Calculated properties

| Crystal | Method | Remark | Energy of the segregated solute minus that at its most stable site in bulk W [eV] |
|---|---|---|---|
| C diffusion along the Σ5 (210)[001] symmetric tilt grain boundary in bcc W | r2SCAN | this method missed its lab check | -2.87 |